DFT results

the reaction Si3H8* → SiH3SiH2* + SiH3* on Si-terminated TaSi2(10-12) precovered with 15.7 F per nm², 1.53 nm² cell / optB88-vdW//rev-vdW-DF2 (remark: the same calculation in rev-vdW-DF2 missed its lab check on clean surfaces' barriers; the surface itself rearranges; the layer rearranges into a lower form than its reference; an adsorbed state may be short-lived; it may split as it lands; the layer has a lower arrangement that the search missed; counts from the reactant's rearranged layer; the search may have missed a lower arrangement of the layer; may include a further rebuilding of the surface; no saddle, and the path may rise further) / barrier along the proposed path, relative to the adsorbed reactant 2.58 eV
the reaction Al(C2H5)(acac)* → Al(acac)* + C2H5* on Al-terminated NiAl(100), acac: acetylacetonate / rev-vdW-DF2 (remark: this method missed its lab check; the barrier may be far too high, as the top wasn't joined to the reactant; no saddle, as the path falls straight to the products) / barrier along the proposed path, relative to the adsorbed reactant 1.05 eV
reaction SiH3N(CH3)2* → N(CH3)2* + SiH3* on Ru/Si-terminated CsCl-type RuSi(110) precovered with 6.2 CO per nm², 0.97 nm² cell / rev-vdW-DF2 (remark: this method missed its lab check on clean surfaces' barriers; the surface itself rearranges; an adsorbed state may be short-lived; no saddle was found on the path) / barrier along the proposed path, relative to the adsorbed reactant 0.66 eV
reaction Al(CH3CH(CH2)CH3)2(CH3O)* → Al(CH3CH(CH2)CH3)(CH3O)* + CH3CH(CH2)CH3* on Al-terminated D023-ZrAl3(110) / r2SCAN+rVV10//rev-vdW-DF2 (remark: the same calculation in rev-vdW-DF2 missed its lab check; no saddle, as the path falls straight to the products; the top lies below the separated reactants or products) / barrier along the proposed path, relative to the adsorbed reactant -0.01 eV / apparent barrier along the proposed path, referenced to the gas-phase reactant -2.43 eV
the reaction SiH4* → SiH3* + H* on Rh(111) precovered with 1.3 hfac per nm², 1.57 nm² cell, hfac: hexafluoroacetylacetonate / optB88-vdW//rev-vdW-DF2 (remark: the same calculation in rev-vdW-DF2 missed its lab check on clean surfaces' barriers; an adsorbed state may be short-lived; only a state on top of the layer, and a chemisorbed one may have been missed; it may split as it lands; no saddle, as the path falls straight to the products; further bonds break past the saddle) / barrier along the proposed path, relative to the adsorbed reactant 0.01 eV
IrO₃* → IrO₂* + O* on Ir(100) / optB88-vdW//rev-vdW-DF2 (remark: the same calculation in rev-vdW-DF2 missed its lab check; no saddle, as the path falls straight to the products) / barrier along the proposed path, relative to the adsorbed reactant 0.04 eV
scission of surface-bound CNH into surface-bound NH and a carbon adatom on the Si/Ti termination of Ti₅Si₃(0001) / r2SCAN+rVV10//rev-vdW-DF2 (remark: the same calculation in rev-vdW-DF2 missed its lab check; run without spin, with rev-vdW-DF2's change with spin added; the program warned about an electronic state; an adsorbed atom has sunk below the surface; no saddle was found on the path) / barrier along the proposed path, relative to the adsorbed reactant 0.01 eV
surface decomposition of SiF₂CH₃* to SiFCH₃* + F* on the Si termination of tetragonal-phase WSi₂(112) / optB88-vdW//rev-vdW-DF2 (remark: the same calculation in rev-vdW-DF2 missed its lab check; the surface itself rearranges; the barrier may be far too high, as the top wasn't joined to the reactant; no saddle, as the path falls straight to the products) / barrier along the proposed path, relative to the adsorbed reactant 0.45 eV
reaction AlH3(N(CH3)3)* → AlH3* + N(CH3)3* on Al-terminated RuAl(100) precovered with 3.1 (Cp) per nm², 1.61 nm² cell / rev-vdW-DF2 (remark: this method missed its lab check on clean surfaces' barriers; no saddle, and the path may rise further) / barrier along the proposed path, relative to the adsorbed reactant 0.82 eV / apparent barrier along the proposed path, referenced to the gas-phase reactant -0.39 eV
reaction Al(N(CH3)2)2(acac)* → Al(N(CH3)2)2* + acac* on Al/Cu-terminated η2-CuAl(001) (axes b < c < a), acac: acetylacetonate / RPBE//rev-vdW-DF2 (remark: no saddle, and the path may rise further) / barrier along the proposed path, relative to the adsorbed reactant 1.08 eV / apparent barrier along the proposed path, referenced to the gas-phase reactant 0.36 eV